DFT results

Formula, Space group, Case, Theory, Remark, Overall reaction energy per atom removed [eV]
HfF4(100) with one added HfF4 unit, -, "reaction Hf* + 4 F* + 3 Al(CH3)3(g) → HfF(CH3)3(g) + 3 AlF(CH3)2(g) at the added Hf atom (originally bonded to 6 F), 1.52 nm² cell", rev-vdW-DF2//r2SCAN+rVV10, r2SCAN+rVV10 missed its lab check on which materials etch, 2.13
amorphous Al₂O₃ surface with an F coverage of 7.2 nm⁻², -, "reaction Al* + 3 F* + 3 H2(g) → Al vacancy + AlH3(g) + 3 HF(g) at a top Al atom (originally bonded to 2 O and 2 F), periodic surface cell, 1.11 nm² in area", r2SCAN+rVV10, "this method missed its lab check on which materials etch; one patch of a glass that a learned potential made; the surface is metastable, as it has a lower form", 8.67
defective α-AlF₃(011̄2) surface with one AlF₃ added as an ad-unit, -, "reaction Al* + 3 F* + 2 HCl(g) → AlFCl2(g) + 2 HF(g) at the added Al atom (originally bonded to 5 F), periodic surface cell, 1.92 nm² in area", ωB97M-V//r2SCAN+rVV10, r2SCAN+rVV10 missed its lab check on which materials etch, 3.75
fluorinated (101̄0) facet of wurtzite-phase ZnO carrying 11.9 F per square nanometre, -, "reaction Zn* + 2 F* + CH3CN(g) → Zn vacancy + ZnF2(CH3CN)(g) at a top Zn atom (originally bonded to 4 F and 1 O), periodic surface cell, 1.34 nm² in area", r2SCAN+rVV10, "not checked against measurements; the surface is metastable, as it has a lower form", 2.07
Co(s), P63/mmc, etch reaction Co(s) + CH3COOH(g) → Co(CH3COO)(g) + 0.5 H2(g), r2SCAN+rVV10, its electronic state is in doubt, 3.60
β-ZrF4(100), -, "reaction Zr* + 4 F* + Htfac(g) → Zr vacancy + ZrF3(tfac)(g) + HF(g) (tfac = trifluoroacetylacetonate) at a top Zr atom (originally bonded to 6 F), 1.54 nm² cell", ωB97M-V//r2SCAN+rVV10, r2SCAN+rVV10 missed its lab check on which materials etch, 3.29
ZnF₂(110), -, "reaction Zn* + 2 F* + SiH4(g) → Zn vacancy + ZnHF(g) + SiH3F(g) at a top Zn atom (originally bonded to 5 F), periodic surface cell, 1.65 nm² in area", rev-vdW-DF2//r2SCAN+rVV10, r2SCAN+rVV10 missed its lab check on which materials etch, 2.21
BaF₂(111), -, "reaction Ba* + 2 F* + 2 Sn(acac)2(g) → Ba vacancy + Ba(acac)2(g) + 2 SnF(acac)(g) at a top Ba atom (originally bonded to 7 F), periodic surface cell, 1.48 nm² in area", RPBE//r2SCAN+rVV10, r2SCAN+rVV10 missed its lab check on which materials etch, 2.96
YF₃(010), -, "reaction Y* + 3 F* + 3 CH3OH(g) → Y vacancy + Y(OCH3)3(g) + 3 HF(g) at a top Y atom (originally bonded to 8 F), periodic surface cell, 1.66 nm² in area", HSE06-D3(BJ)//r2SCAN+rVV10, r2SCAN+rVV10 missed its lab check on which materials etch, 7.63
crystalline LaF₃, P-3c1, etch reaction LaF3(s) + 2 CH3COOH(g) → LaF(CH3COO)2(g) + 2 HF(g), rev-vdW-DF2//r2SCAN+rVV10, only r2SCAN+rVV10 has a lab check's verdict, 3.72
m-HfO₂(1̄11) chlorinated to 9.2 Cl per nm², -, "reaction Hf* + 4 Cl* + CH4(g) → Hf vacancy + HfCl3(CH3)(g) + HCl(g) at a top Hf atom (originally bonded to 4 O and 3 Cl), periodic surface cell, 1.31 nm² in area", RPBE//r2SCAN+rVV10, r2SCAN+rVV10 missed its lab check on which materials etch; includes the strain of a crowded layer; may include a rearrangement of the surface, -0.43
Pt(111) carrying one adatom, -, "reaction Pt* + 2 HCl(g) + 2 NH3(g) → PtCl2(NH3)2(g) + H2(g) at the added Pt atom (originally bonded to 3 Pt), periodic surface cell, 1.67 nm² in area", RPBE//r2SCAN+rVV10, not checked against measurements; its electronic state is in doubt; r2SCAN+rVV10's magnetism here may be an artefact, -1.61
crystalline CaF₂, Fm-3m, etch reaction CaF2(s) + 2 Hacac(g) → Ca(acac)2(g) + 2 HF(g), ωB97M-V//r2SCAN+rVV10, only r2SCAN+rVV10 has a lab check's verdict, 3.27
bare β-Ga2O3(010), -, "reaction Ga* + 3 CH3COOH(g) → Ga vacancy holding 3 H + Ga(CH3COO)3(g) at a top Ga atom (originally bonded to 3 O), 1.37 nm² cell", RPBE//r2SCAN+rVV10, "r2SCAN+rVV10 missed its lab check on which materials etch; the surface is metastable, as it has a lower form", -3.08
amorphous HfF4, -, "reaction Hf* + 4 F* + 3 Hacac(g) → Hf vacancy + HfF(acac)3(g) + 3 HF(g) at a top Hf atom (originally bonded to 6 F), 1.39 nm² cell", ωB97M-V//r2SCAN+rVV10, r2SCAN+rVV10 missed its lab check on which materials etch; one site of one small amorphous model, 2.49
crystalline ScF₃, Pm-3m, etch reaction ScF3(s) + 2 CH4(g) → ScF(CH3)2(g) + 2 HF(g), ωB97M-V//r2SCAN+rVV10, only r2SCAN+rVV10 has a lab check's verdict, 9.00
bulk SrF2, Fm-3m, etch reaction SrF2(s) + C2H6(g) → SrF(C2H5)(g) + HF(g), rev-vdW-DF2//r2SCAN+rVV10, only r2SCAN+rVV10 has a lab check's verdict, 7.03
Rh(s), Fm-3m, etch reaction Rh(s) + Hacac(g) → Rh(acac)(g) + 0.5 H2(g), rev-vdW-DF2//r2SCAN+rVV10, only r2SCAN+rVV10 has a lab check's verdict; another spin state is close in energy, 4.06
Mo(110) with an adatom, -, "reaction Mo* + 3 Hacac(g) → Mo(acac)3(g) + 1.5 H2(g) at the added Mo atom (originally bonded to 4 Mo), 1.75 nm² cell", rev-vdW-DF2//r2SCAN+rVV10, not checked against measurements, -1.22
bulk InF3, R-3c, etch reaction InF3(s) + PMe3(g) → InF3(PMe3)(g), rev-vdW-DF2//r2SCAN+rVV10, only r2SCAN+rVV10 has a lab check's verdict, 1.37
NiCl₂(101̄4), -, "reaction Ni* + 2 Cl* + HCOOH(g) → Ni vacancy + NiCl(HCOO)(g) + HCl(g) at a top Ni atom (originally bonded to 5 Cl), periodic surface cell, 1.44 nm² in area", r2SCAN+rVV10, this method missed its lab check on which materials etch, 3.65
fluorinated anatase TiO₂(101) carrying 10.3 F/nm², -, "reaction Ti* + 4 F* + Sn(acac)2(g) → Ti vacancy + TiF3(acac)(g) + SnF(acac)(g) at a top Ti atom (originally bonded to 4 O and 2 F), periodic surface cell, 1.16 nm² in area", ωB97M-V//r2SCAN+rVV10, r2SCAN+rVV10 missed its lab check on which materials etch, 3.38
"fluorinated bixbyite In2O3(111), with 3.4 F per nm²", -, "reaction In* + 3 F* + SiCl4(g) → In vacancy + InF2Cl(g) + SiFCl3(g) at a top In atom (originally bonded to 3 O and 3 F), 1.78 nm² cell", rev-vdW-DF2//r2SCAN+rVV10, r2SCAN+rVV10 missed its lab check on which materials etch, 4.44
crystalline CuCl₂, C2/m, etch reaction CuCl2(s) + TMEDA(g) → CuCl2(TMEDA)(g) (TMEDA = tetramethylethylenediamine), HSE06-D3(BJ)//r2SCAN+rVV10, only r2SCAN+rVV10 has a lab check's verdict, 0.17
crystalline MgO, Fm-3m, etch reaction MgO(s) + 2 HCl(g) + 2 CO(g) → MgCl2(CO)2(g) + H2O(g), ωB97M-V//r2SCAN+rVV10, only r2SCAN+rVV10 has a lab check's verdict, 0.70
bulk MnCl2, R-3m, etch reaction MnCl2(s) + 2 CH4(g) → Mn(CH3)2(g) + 2 HCl(g), r2SCAN+rVV10, -, 6.74
LaCl₃(101̄0), -, "reaction La* + 3 Cl* + 3 CH4(g) → La vacancy + La(CH3)3(g) + 3 HCl(g) at a top La atom (originally bonded to 8 Cl), periodic surface cell, 1.96 nm² in area", ωB97M-V//r2SCAN+rVV10, r2SCAN+rVV10 missed its lab check on which materials etch, 13.80
fluorinated m-HfO₂(1̄11) with 18.3 F/nm², -, "reaction Hf* + 4 F* + 2 Sn(acac)2(g) → Hf vacancy + HfF2(acac)2(g) + 2 SnF(acac)(g) at a top Hf atom (originally bonded to already come out onto the surface, 6.3 Å from its site, and has 6 F), restructured surface, 1.31 nm² supercell", RPBE//r2SCAN+rVV10, "r2SCAN+rVV10 missed its lab check on which materials etch; the surface has many rebuilt forms, and lower ones may exist; the surface is metastable, as it has a lower form", 0.09
MgCl₂(101̄4), -, "reaction Mg* + 2 Cl* + CH3OH(g) → Mg vacancy + MgCl(OCH3)(g) + HCl(g) at a top Mg atom (originally bonded to 5 Cl), periodic surface cell, 1.56 nm² in area", RPBE//r2SCAN+rVV10, r2SCAN+rVV10 missed its lab check on which materials etch, 2.85